DFT results

crystal, system, functional, remark, ⁷Li Fermi contact coupling A_iso [MHz], axial component b of the ⁷Li hyperfine tensor (A∥ = A_iso + 2b) [MHz], CQ(⁷Li) [MHz], ∫(ρ↑ − ρ↓) dV over the atom's Voronoi cell [electrons]
low quartz (SiO₂), "Liᵢ-Mg_Si complex, charge +1, spin 1, about C2 symmetry, nucleus: Li with 4 O at 1.89 to 2.04 Å and 1 Mg at 2.58 Å, part of the defect, 4.06 Å from the atom with the most spin", HSE06 hybrid DFT, the ground state is unsure, -0.17, 0.31, -0.15, 0.000
monoclinic Ga₂O₃, "N_O-Li_Ga complex, charge 0, spin 1/2, on the O site with 3 Ga at a mean 1.91 Å and the Ga site with 6 O at a mean 2.00 Å, about C1 symmetry, nucleus: Li with 5 O at 1.94 to 2.22 Å, part of the defect, 2.98 Å from the atom with the most spin", r2SCAN on HSE06 geometries, -, -0.34, 1.07, -0.16, 0.004